| crystal | symmetry | functional | result |
|---|---|---|---|
| Zn5In18AlO5N19 | Pm | r²SCAN+rVV10 | net moment 0.00 μB per atom |
| tetragonal Th2NaSi6N11 | P4bm | r²SCAN | volume 12.2 Å³ per atom |